When ruthenium on the titanium site (Ru_{Ti}) in TiS2 [I41/amd] (1 in every 8 substituted) is calculated with vdW-DF2, the substitution energy is 3.5 eV. We ran r²SCAN+rVV10 on cadmium on the nickel site (Cd_{Ni}) in Cr3Si-type NiV3 (1 in every 8 substituted) and found that its substitution energy is 2.3 eV. When silicon on the manganese site (Si_{Mn}) in C38-type AlMnGe (1 in every 8 substituted) is calculated with SevenNet-l3i5 (machine-learned potential), the substitution energy is 1.0 eV. When nitrogen on the oxygen site (N_{O}) (site 1 of 3) in Nb4Ba5LiO15 [R-3m] (1 in every 15 substituted) is calculated with r²SCAN+D3(BJ), the substitution energy is 2.9 eV. When chlorine on the oxygen site (Cl_{O}) (site 4 of 4) in ZnBa2Si2O7 [C2/c] (1 in every 14 substituted) is calculated with AM05 (remark: doubtful: it includes the strain energy of another functional's geometry), the substitution energy is 5.2 eV. We ran r2SCAN meta-GGA on strontium on the lanthanum site (Sr_{La}) in CoLaSi3 [I4mm] (1 in every 5 substituted) and found that its substitution energy is 1.3 eV. When arsenic on the tin site (As_{Sn}) (site 3 of 4) in Sn9La2Mg [P4/mmm] (1 in every 18 substituted) is calculated with OFR2 (remark: doubtful: it includes the strain energy of another functional's geometry), the substitution energy is 0.0 eV. When tin on the silicon site (Sn_{Si}) in YMg2Si2 [P2/m] (1 in every 12 substituted) is calculated with PET-MAD-S 1.6 (machine-learned potential), the substitution energy is 0.5 eV. We ran HSE06 hybrid DFT on Ag substituting for Cu (7-fold site) in SrCuBi [R3m] (1 in 8) and found that its substitution energy is 0.0 eV. When molybdenum on the chromium site (Mo_{Cr}) (site 2 of 2) in AuCr4GeC2 [P-6m2] (1 in every 16 substituted) is calculated with PET-OMat-S (machine-learned potential), the substitution energy is 0.1 eV. We ran r²SCAN+rVV10 on Ag substituting for Ge in chalcopyrite ZnGeAs2 [I-42d] (1 in 8) and found that its substitution energy is 2.1 eV. We ran PET-OMat-S (machine-learned potential) on arsenic on the antimony site (As_{Sb}) in Ti2SbS [R3m] (1 in every 16 substituted) and found that its substitution energy is -0.5 eV. When germanium on the tin site (Ge_{Sn}) in pirquitasite (SnZnAg2S4) [I-4] (1 in every 4 substituted) is calculated with PET-MAD-S 1.6 (machine-learned potential), the substitution energy is 0.1 eV. We ran MACE-MPA-0 (machine-learned potential) on copper on the nickel site (Cu_{Ni}) in In3Ni2 [P-3m1] (1 in every 12 substituted) and found that its substitution energy is 0.5 eV. We ran DFT (PBEsol) on antimony on the niobium site (Sb_{Nb}) in Nb2C [P-3m1] (1 in every 18 substituted) and found that its substitution energy is 2.7 eV. When gadolinium on the calcium site (Gd_{Ca}) in SnCa2O4 [Pbam] (1 in every 8 substituted) is calculated with DFT (PBEsol), the substitution energy is 0.0 eV. When tantalum on the niobium site (Ta_{Nb}) (4-fold site) in W2Nb2S5Te3 [Pm] (1 in every 4 substituted) is calculated with MACE-MPA-0 (machine-learned potential) (remark: doubtful: it includes the strain energy of another functional's geometry), the substitution energy is 0.0 eV. When hafnium on the molybdenum site (Hf_{Mo}) in D019 Co3Mo (1 in every 6 substituted) is calculated with r2SCAN meta-GGA (remark: doubtful), the substitution energy is -0.9 eV. When vanadium on the hafnium site in MoHf2Ti2C5 [R-3m] (1 in every 8 substituted) is calculated with HSE06 hybrid DFT (remark: doubtful: it includes the strain energy of another functional's geometry), the substitution energy is 1.3 eV. When thallium on the rubidium site (Tl_{Rb}) in Cu2RbI3 [Pnma] (1 in every 8 substituted) is calculated with r²SCAN+rVV10 (remark: doubtful: it includes the strain energy of another functional's geometry), the substitution energy is 2.1 eV. When ruthenium on the niobium site (Ru_{Nb}) in lithium niobite (NbLiO2) (1 in every 8 substituted) is calculated with r²SCAN-L (remark: doubtful: it includes the strain energy of another functional's geometry), the substitution energy is 5.2 eV. We ran r2SCAN meta-GGA on titanium on the zirconium site (Ti_{Zr}) in ZrSc2S3 [P63/mmc] (1 in every 6 substituted) and found that its substitution energy is 0.8 eV. We ran r2SCAN meta-GGA on bromine on the tellurium site (Br_{Te}) in A15 Nb3Te (1 in every 16 substituted) and found that its substitution energy is 2.5 eV. When cesium on the barium site (Cs_{Ba}) (site 3 of 3) in Nb2Ba4O9 [P63/m] (1 in every 8 substituted) is calculated with r²SCAN+rVV10, the substitution energy is 4.4 eV.